SrCaSn2Te2S2 (P2/m, monoclinic) was studied in DFT-PBEsol, where its highest Γ-point phonon frequency of the simulation cell equals 226.9 1/cm and its directional harmonic mean hole mass ⟨1/mh*⟩⁻¹ equals 0.274 m0.

AgInAl3 (I4mm, tetragonal) was studied in PET-MAD-S 1.6 (machine-learned potential), where its highest Γ-point phonon frequency of the simulation cell equals 371.2 1/cm.

KCaI2Br (Cmcm, orthorhombic) was studied in DFT-HSE06, where its highest Γ-point phonon frequency of the simulation cell equals 195.5 1/cm and its mixing energy relative to KCaBr3 and KCaI3 in the Cmcm structure equals -3.418 meV/atom.

Within DFT-r2SCAN, In3BNP3 (Cm, monoclinic) is found to have a highest Γ-point phonon frequency of the simulation cell of 846.3 1/cm.